At the RPBE on rescaled r2SCAN geometries level, one Cl atom captured by the B monovacancy in titanium diboride in P6/mmm, No. 191 (remark: not checked against measurements) shows a common logarithm of the vacancy content per matrix atom that puts half of the Cl in Cl–vacancy complexes at 100 °C of -82.3, a common logarithm of the vacancy content per matrix atom that puts half of the Cl in Cl–vacancy complexes at 400 °C of -45.9 and a common logarithm of the vacancy content per matrix atom that puts half of the Cl in Cl–vacancy complexes at 800 °C of -29.0.